First-principles data

WPt2 in Cmcm by r2SCAN+SOC → density of electronic states g(E) within roughly 0.2 eV on either side of the Fermi level 0.409 states/eV per atom
Ni3Rh in I4/mmm, (100) facet, 7.1 Å film by vdW-DF2 → density of electronic states g(E) within roughly 0.2 eV on either side of the Fermi level 1.829 states/eV per atom, spin polarization ratio near the Fermi energy -39.84 %, max. atomic spin moment ms 0.772 μ_B